crystal, symmetry, method, remark, ΔHf [eV atom⁻¹]
Sn2WMo2S10, "Cm, no. 8", GAM, doubtful: it includes the strain energy of another functional's geometry, -0.08